amorphous multicomponent oxide with In, Ga and Zn cations in a mole ratio of 5:1:6, O atom (of those within 4 Å) whose 1s level changes most at an O vacancy (charge +2)
functional: r2SCAN with a full core hole
remark: such values missed their lab check; a learned potential made the glass; some sites aren't minima in HSE06; some sites include a lasting rearrangement of the glass
centre of gravity of the oxygen K-edge absorption spectrum in the range 528–548 eV (broadened by 1 eV, calibrated to the experimental ZnO peak), mean for the 3 sites with 2 In and 1 Zn nearest neighbours: 538.41 eV
mean O K-edge centroid energy for O bonded to 4 In (3 sites, 528–548 eV window, 1 eV broadening, calibrated against the experimental ZnO peak): 537.99 eV
center of gravity of the O K-edge absorption from 528 to 548 eV (mean of the 5 sites coordinated to 1 In, 1 Ga and 2 Zn, with 1 eV broadening, energy scale calibrated to the measured ZnO peak): 538.46 eV
centre of gravity of the oxygen K-edge absorption spectrum in the range 528–548 eV (broadened by 1 eV, calibrated to the experimental ZnO peak), mean for the 5 sites with 1 In and 3 Zn nearest neighbours: 538.52 eV
avg. O K-edge XAS ΔE_onset (28 sites, ref. same atom without defect): -0.33 eV
ΔE_onset (O K-edge XAS, same atom with defect minus without, min over 28 sites): -1.15 eV

amorphous In-Zn-O with In:Zn = 1:5, hydroxyl's O at interstitial H (charge +1)
functional: LAK with a full core hole on r2SCAN geometries
remark: such values missed their lab check; a learned potential made the glass; some sites include a lasting rearrangement of the glass
O K-edge XAS centroid (528–548 eV, 1 eV broadening, calibrated to the measured ZnO peak, averaged over 27 sites): 539.49 eV
center of gravity of the O K-edge absorption spectrum between 528 and 548 eV (broadened by 1 eV, calibrated against the measured peak of ZnO, lowest of 27 sites): 538.76 eV
highest of 27 site-resolved oxygen K-edge absorption centroids (taken from 528 to 548 eV, spectra broadened by 1 eV and calibrated to the experimental ZnO peak): 540.05 eV
1σ spread of the O K-edge absorption centroid over 27 sites: 0.27 eV
centre of gravity of the oxygen K-edge absorption spectrum in the range 528–548 eV (broadened by 1 eV, calibrated to the experimental ZnO peak), mean for the 6 sites with 1 In and 2 Zn nearest neighbours: 539.49 eV
mean O K-edge centroid energy for O bonded to 3 Zn (19 sites, 528–548 eV window, 1 eV broadening, calibrated against the experimental ZnO peak): 539.49 eV

amorphous multicomponent oxide with In, Ga and Zn cations in a mole ratio of 3:1:1, random O atom, defects: none
functional: r2SCAN with half a core hole
remark: such values missed their lab check; a learned potential made the glass
mean O K-edge centroid energy for O bonded to 3 In (9 sites, 528–548 eV window, 1 eV broadening, calibrated against the experimental ZnO peak): 538.38 eV
centre of gravity of the oxygen K-edge absorption spectrum in the range 528–548 eV (broadened by 1 eV, calibrated to the experimental ZnO peak), mean for the 9 sites with 3 In and 1 Ga nearest neighbours: 538.70 eV
centre of gravity of the oxygen K-edge absorption spectrum in the range 528–548 eV (broadened by 1 eV, calibrated to the experimental ZnO peak), mean for the 5 sites with 3 In and 1 Zn nearest neighbours: 538.40 eV
mean O K-edge centroid energy for O bonded to 4 In (6 sites, 528–548 eV window, 1 eV broadening, calibrated against the experimental ZnO peak): 538.31 eV